Calculated properties

DFT-r2SCAN predicts that MgLaGeF (P4/nmm) has a formation energy of -1.97 eV atom⁻¹.